First-principles data

InGaZnO₄ in a low-density amorphous state at 4.75 g/cm³, Ga atom (bonded to 4 O; 2.94 Å from the defect) at interstitial H (charge +1; as a hydroxyl; nearest metals Zn at 2.3 Å, Zn at 2.4 Å, In at 2.6 Å, Zn at 2.7 Å and Ga at 2.9 Å) by LAK on r2SCAN geometries (remark: such values missed their lab check; a learned potential made the glass) -> nuclear quadrupole coupling constant C_Q of ⁷¹Ga -18.4 MHz